Simulation summary

* tetragonal yttrium titanium indium carbide YTi2InC (#123): DFT-HSE06 elastic constant C33 269.7 GPa, elastic constant C44 70.50 GPa, Poisson's ratio (Hill average) 0.210, longitudinal speed of sound in a polycrystal 6.516 km/s, transverse speed of sound in a polycrystal 3.947 km/s, elastic Debye temperature 498.9 K
* tetragonal lead mercury sulfide Pb3HgS4 (#123): DFT-HSE06 elastic constant C33 128.6 GPa, elastic constant C44 18.78 GPa, Poisson's ratio (Hill average) 0.281, longitudinal speed of sound in a polycrystal 3.439 km/s, transverse speed of sound in a polycrystal 1.900 km/s, elastic Debye temperature 214.5 K
* rhombohedral TaBSe (#166): HSE06+D3(BJ) elastic constant C33 141.7 GPa, elastic constant C44 48.05 GPa, Poisson's ratio (Hill average) 0.190
* tetragonal intermetallic PtRhCuAl (#131): DFT-PBEsol elastic constant C33 289.4 GPa, elastic constant C44 125.7 GPa, Poisson's ratio (Hill average) 0.338, longitudinal speed of sound in a polycrystal 5.154 km/s, transverse speed of sound in a polycrystal 2.551 km/s, elastic Debye temperature 361.0 K